Computed values

Q: What does r²SCAN+rVV10 give for Pm3̄m LaB₆(111) grown on Fd3̄m Si(111)?
A: The shortest interatomic distance across the interface is 2.11 Å.

Task: estimate the r²SCAN with HSE06 band edges result for the Co/c-BN(001) metal-semiconductor junction (remark: this method failed its lab check).
Answer: electron Schottky barrier 3.29 eV and hole Schottky barrier 2.49 eV

Task: estimate the r²SCAN result for the a-Al₂O₃–crystalline Ta₃AlN₄ interface, with 7 O/nm² at the interface (remark: a learned potential made the glass).
Answer: work function of the separated electrode 5.756 eV

Q: What does r²SCAN+rVV10 give for Im-3m Ta(110) on P21/c LaVO4(010)?
A: The shortest interatomic distance across the interface is 2.12 Å and the interface dipole barrier is 1.19 eV.

Task: estimate the r²SCAN+rVV10 with HSE06 band edges result for the P6₃/mmc PtSb(101̄0)/Pm3̄m BaZrO₃(100) interface (remark: this method failed a lab check: a barrier's change between two metals on one substrate).
Answer: electron Schottky barrier 1.53 eV and hole Schottky barrier 3.15 eV

Q: What does r²SCAN+rVV10 give for monolayer WSTe stacked on monolayer MoTeS (remark: unreliable, as it has next to no gap)?
A: The E_bind is 18.90 meV/Å², the interface spacing is 3.603 Å and the interfacial dipole step ΔV is -0.554 eV.

Q: What does r²SCAN+rVV10 give for P6₃/mmc Tm(101̄0) grown on P6₃/mmc WSe₂(0001) (remark: this method failed a lab check: work of separation)?
A: The ideal work of separation (W_sep) is 1.23 J m-2.

Q: What does r²SCAN give for the Lu/Ge(110) metal-semiconductor junction?
A: The energy per unit interface area is -3.81 J m-2.